Formula; Case; Method; Remark; Result
clean (100) surface of germanium with p(2×2) ordering of buckled dimers; "surface Ge atom (bonded to 3 Ge, and to N of the adsorbate; 0.4 Å below the adsorbate-free surface's top heavy atom) beside the adsorbed product of the step SiH(NMe2)3 → SiH(NMe2)2* + NMe2*, coverage 0.78 per nm²"; r²SCAN on r²SCAN+rVV10 geometries; the product may have lower forms; "Ge Bader charge (ground state) 0.51 e; final-state Bader charge of Ge, including the core-hole charge 0.29 e"
Ge atom occupying an W site in amorphous W50Si20N30; mean over sites; r²SCAN; a learned potential made the glass; "Bader charge of Ge 0.35 e; atoms-in-molecules (AIM) volume of Ge 14.4 Å3; magnetic moment of the germanium atom, m(Ge) 0 μB; NN distance around Ge 2.07 Å"
A-La2O3; H at an interstitial site adjacent to Ge replacing La (H_i–Ge_La), charge +2, atom: Ge with 4 O at 1.77 to 1.80 Å, part of the defect; r²SCAN; -; net Bader charge on Ge in the ground state 2.36 e
added Ge atom in a-SiOCN (11% H); charge +1, mean over cells' lowest sites; r²SCAN; the glass is a bond-switching model; "Bader charge of Ge 0.70 e; net spin magnetization 1 μB"